{"compound": "amorphous indium gallium oxide (2:1 In:Ga) with one O replaced by N", "system": "charge 0, with N bonded to Ga at 1.91 Å, Ga at 1.92 Å, In at 2.09 Å, In at 2.27 Å", "method": "r²SCAN", "remark": "a learned potential made the glass", "Bader charge of that N [e]": -1.30}
{"compound": "one N atom replacing one O atom in a-InGaZnO4 at a reduced density of 5.24 g/cm³", "system": "charge 0, with N bonded to Ga at 1.87 Å, Ga at 1.92 Å, Zn at 1.98 Å", "method": "r²SCAN", "remark": "a learned potential made the glass", "Bader charge of that N [e]": -1.15}
{"compound": "substitutional N at the O site in a-InGaZnO with In:Ga:Zn = 10:1:1", "system": "charge 0, with N bonded to Zn at 1.99 Å, In at 2.14 Å, In at 2.16 Å", "method": "r²SCAN", "remark": "a learned potential made the glass", "Bader charge of that N [e]": -1.09}
{"compound": "substitutional N at the O site in a-InGaZnO with In:Ga:Zn = 1:4:1", "system": "charge 0, with N bonded to Ga at 1.85 Å, Ga at 2.06 Å, Ga at 2.09 Å, In at 2.51 Å", "method": "r²SCAN", "remark": "a learned potential made the glass", "Bader charge of that N [e]": -1.22}
{"compound": "substitutional N at the O site in a-InGaZnO with In:Ga:Zn = 1:3:2", "system": "charge 0, with N bonded to Zn at 1.91 Å, Ga at 1.91 Å, In at 2.19 Å", "method": "r²SCAN", "remark": "a learned potential made the glass", "Bader charge of that N [e]": -1.11}
{"compound": "N on O's site in amorphous In-Zn oxide (In:Zn = 1:2)", "system": "charge 0, with N bonded to Zn at 1.87 Å, In at 2.07 Å, In at 2.09 Å", "method": "r²SCAN", "remark": "a learned potential made the glass", "Bader charge of that N [e]": -1.12}
{"compound": "nitrogen incorporated in place of oxygen in the amorphous In2O3 network", "system": "charge 0, with N bonded to In at 2.15 Å, In at 2.18 Å, In at 2.21 Å, In at 2.61 Å", "method": "r²SCAN", "remark": "a learned potential made the glass", "Bader charge of that N [e]": -1.14}
{"compound": "N on O's site in amorphous In-Ga-Zn oxide (In:Ga:Zn = 1:2:1)", "system": "charge 0, with N bonded to Ga at 1.88 Å, Ga at 1.91 Å, In at 2.11 Å", "method": "r²SCAN", "remark": "a learned potential made the glass", "Bader charge of that N [e]": -1.19}